Simulation summary

compound	symmetry	case	method	electronic DOS in a window of about ±0.2 eV centered on the Fermi energy [states/eV per atom]	strain energy [meV per atom]	shearing stress [GPa]
Hf₃S₅Te	P3m1	under +1.5% shear between [11-20] and [0001]	r²SCAN+D3(BJ)	0.189	0.163	0.149